DFT results

With r2SCAN + Landauer transport, we obtain for Al at the Σ3 (112)[11̄0] CTB in BCC Mo (replacing Mo, 8.22 solute atoms per nm²) (remark: this method missed its lab check on pure metals' clean boundaries; the solute hardly binds there; the solute's site lies off the boundary plane; may not be converged) an impurity-induced excess boundary resistance (resistance × area) of 0.443 fΩ m², a resistance-area product of 1.10 fΩ m², an average reflection probability R of 57.0 % and an areal Landauer conductance of 0.5161 ×10¹⁵ S/m².

With LAK + Landauer transport, we obtain for sulfur incorporated on the silicon sublattice at the [11̄0]-axis (112) symmetric tilt grain boundary of C11b-phase MoSi₂ (solute coverage of 4.89 nm⁻²) (remark: the same calculation in r2SCAN missed its lab check on pure metals' clean boundaries; may not be converged; sensitive to the cell, as the crystal has few channels) an impurity-induced excess boundary resistance (resistance × area) of -2.3 fΩ m², a resistance-area product of 14.1 fΩ m², an average reflection probability R of 62.1 % and an areal Landauer conductance of 0.04413 ×10¹⁵ S/m².

With LAK + Landauer transport, we obtain for Cl substituting for Si at the (011) twin boundary in C54 TiSi₂ (0.88 solute atoms per nm², axes named a < b < c) (remark: the same calculation in r2SCAN missed its lab check on pure metals' clean boundaries; may not be converged) an impurity-induced excess boundary resistance (resistance × area) of 0.178 fΩ m², a resistance-area product of 0.988 fΩ m², an average reflection probability R of 37.8 % and an areal Landauer conductance of 0.3828 ×10¹⁵ S/m².

With PBEsol + Landauer transport, we obtain for C in the core of the Σ13 (431)[1̄11] STGB in FCC Cu (interstitial, 3.07 solute atoms/nm²) (remark: the same calculation in r2SCAN missed its lab check on pure metals' clean boundaries; the solute changed the boundary's structure; may not be converged) an impurity-induced excess boundary resistance (resistance × area) of 0.383 fΩ m², a resistance-area product of 0.524 fΩ m², an average reflection probability R of 37.7 % and an areal Landauer conductance of 0.7204 ×10¹⁵ S/m².

With LDA + Landauer transport, we obtain for Co at the symmetric (112̄3)[11̄00] tilt GB in Ru (hcp) (replacing Ru, 3.63 solute atoms per nm²) (remark: the same calculation in r2SCAN missed its lab check on pure metals' clean boundaries; the solute changed the boundary's structure; what a magnetic solute adds depends strongly on the functional; the functionals differ on the solute's moment; may not be converged) an impurity-induced excess boundary resistance (resistance × area) of -0.020 fΩ m², a resistance-area product of 0.624 fΩ m², an average reflection probability R of 52.0 % and an areal Landauer conductance of 0.8338 ×10¹⁵ S/m².

With r2SCAN + Landauer transport, we obtain for interstitial O at the asymmetric 52.2° grain boundary (3 -4 0)/(2 -11 10) (Σ75) in fcc Rh (site ranked 116 of 164 from the most stable by a learned potential, 0.92 solute atoms per nm²) (remark: this method missed its lab check on pure metals' clean boundaries) an impurity-induced excess boundary resistance (resistance × area) of 0.038 fΩ m², a resistance-area product of 0.452 fΩ m², an average electron reflection coefficient, incident from the (3 4̄ 0) grain of 51.5 %, an average electron reflection coefficient, incident from the (2 1̄1 10) grain of 51.0 % and an areal Landauer conductance of 1.135 ×10¹⁵ S/m².

Calculations on Ti substituting for Ni at the Σ5 (310)[001] symmetric tilt grain boundary in CsCl-type NiAl (3.86 solute atoms per nm²) with r2SCAN + Landauer transport (remark: this method missed its lab check on pure metals' clean boundaries; may not be converged) yield an impurity-induced excess boundary resistance (resistance × area) of 0.538 fΩ m², a resistance-area product of 1.11 fΩ m², an average reflection probability R of 52.7 % and an areal Landauer conductance of 0.4737 ×10¹⁵ S/m².

With PBEsol + Landauer transport, we obtain for C impurity at the fcc Ir Σ9 (221)[11̄0] symmetric tilt GB (interstitial, 1.13 solute atoms/nm²) (remark: the same calculation in r2SCAN missed its lab check on pure metals' clean boundaries; may not be converged) an impurity-induced excess boundary resistance (resistance × area) of 0.038 fΩ m², a resistance-area product of 0.648 fΩ m², an average reflection probability R of 56.1 % and an areal Landauer conductance of 0.8664 ×10¹⁵ S/m².

With r2SCAN + Landauer transport, we obtain for Mn substituting for Cu at the (211) twin boundary in θ-CuAl2 (solute coverage of 2.71 nm⁻²) (remark: this method missed its lab check on pure metals' clean boundaries; may include another fault beside the boundary; what a magnetic solute adds depends strongly on the functional; the functionals differ on the solute's moment; may not be converged) an impurity-induced excess boundary resistance (resistance × area) of 0.173 fΩ m², a resistance-area product of 1.09 fΩ m², an average reflection probability R of 50.8 % and an areal Landauer conductance of 0.4679 ×10¹⁵ S/m².

With LAK + Landauer transport, we obtain for C at the Σ3 (111)[11̄0] symmetric tilt grain boundary in bcc W (interstitial, 2.87 solute atoms/nm²) (remark: the same calculation in r2SCAN missed its lab check on pure metals' clean boundaries; the functionals differ widely on the added resistance; may not be converged) an impurity-induced excess boundary resistance (resistance × area) of -0.12 fΩ m², a resistance-area product of 1.56 fΩ m², an average reflection probability R of 53.4 % and an areal Landauer conductance of 0.3431 ×10¹⁵ S/m².